Simulation summary

Task: estimate the LDA result for ordered Ba0.5Sr0.5Si6 (Amm2).
Answer: mean distance from Ba to its 18 nearest neighbours 3.400 Å